| Crystal | Symmetry | System | Functional | Remark | Result |
|---|---|---|---|---|---|
| monoclinic Ni₃Sn₄ | No. 12 | Ni₃Sn₄-type structure, b < c < a setting, β = 105°, uniaxial tension along [001], all other stress components relaxed | r2SCAN | - | tensile Cauchy stress σ at a strain of 11.2% 7.46 GPa; tensile Cauchy stress σ at a strain of 12.5% 0.87 GPa |
| interstitial O near the interface of SiO2 on Si(001) (model 2) | - | 2.4 Å into the Si from interface 1, bonded to 2 Si at charge 0 | HSE06 | one site in one model; shallow levels aren't counted | stable charge state throughout the Si band gap 0.00 e |
| tetragonal Ti₂CN | No. 141 | vacancy-assisted Ga migration, ordered alloy, substitutional on the Ti site, paired with a Ti vacancy | RPBE on r2SCAN geometries | not checked against measurements | impurity–vacancy binding energy (positive if attractive) 0.10 eV |
| cubic yttrium(III) oxide | No. 206 | Co_{Y} center, minimum-energy configuration at every charge state | r2SCAN | the supercell may bias an open shell's anisotropy; not checked against measurements | algebraically smallest eigenvalue of Pij, the elastic dipole tensor, in the -1 charge state with EF at the valence-band edge (positive if the crystal expands) -7.1 eV; middle of the three eigenvalues of the elastic dipole P, charge state q = -1, Fermi level pinned at the VBM, P > 0 for expansion -7.1 eV; most positive principal value of the elastic dipole tensor for charge state -1, Fermi level pinned at the VBM (positive for an expansive defect) -3.2 eV |